Calculated properties

## Hf₃Ti₅V in No. 189
r²SCAN results
highest magnetic moment on any atom: 1.92 Bohr magnetons
magnetization: 0.06 T
abs(P(EF)): 31 %